With r²SCAN+rVV10, we obtain for one CO2 molecule in low-density amorphous SiO$_{2}$ (at one cell's bottleneck, in a ring of 12 Si and 12 O atoms, centred 2.91 Å from the nearest atom of the undisturbed glass, closest contact O to O 2.93 Å, at the transition state) (remark: the glass is a bond-switching model; one of the path's saddles is unconfirmed, so the barrier may be too low; the top is approximate, as no saddle converged) a 7th highest guest harmonic frequency in the frozen-host approximation of 60 1/cm and a 8th highest guest harmonic frequency in the frozen-host approximation of 50 1/cm.